- trimethylaluminium on clean NiAl(110), adsorbed as the whole molecule, 1.08 per square nanometre: rev-vdW-DF2 shortest Al_ads–Ni_surf bond distance 2.67 Å